Compound  Symmetry  Method  net spin moment [μB/atom]  experiment
FePdPtScO6  Cccm  r²SCAN+U  0.00  -
NaCl-type indium monoselenide  -  r²SCAN+rVV10  0.00  -
Bi$_3$InO$_{16}$Ta$_4$  #1  hybrid DFT (HSE06)  0.00  -
SiAsH  R3m  r²SCAN+rVV10  0.00  -
AgHg2GaS4  Pmn21  DFT (r2SCAN)  0.00  -
B$_4$Ir$_2$Os$_2$SrTh  #22  DFT (r2SCAN)  0.00  -
GaSe (gallium(II) selenide)  #164  HSE06+D3  0.00  -
Ga2Se5  C2  r²SCAN+rVV10  0.00  -
YAgOTe  P4/nmm  DFT (r2SCAN)  0.00  -
Co$_2$KTe$_2$  #65  DFT (r2SCAN)  0.00  -
CrO$_2$ (chromium dioxide)  #162  r²SCAN+U  0.67  CrO2 (P42/mnm): saturation moment per atom = 0.69 μB (0 K)
Be$_2$(BO$_3$)(OH)·H$_2$O  #1  DFT (r2SCAN)  0.00  -
CuFe$_2$Pd$_6$  #69  DFT (r2SCAN)  0.96  -
ordered YSe$_{0.75}$S$_{0.25}$  #123  r²SCAN+rVV10  0.00  -
In$_3$NaRb$_2$Te$_6$  #72  r²SCAN+rVV10  0.00  -
Pb4GeTe5  R3m  DFT (r2SCAN)  0.00  -